Calculated properties

With DFT-LDA, we obtain for Ga2SbCl (space group P-6m2) a volume of 26.0 A^3/atom.
Calculations on cadmium zinc telluride (Cd₂ZnTe₃) (space group I4̄m2, No. 119) (under 3 GPa) with GGA-PBEsol yield a (V − V0)/V0 of -5.731 %.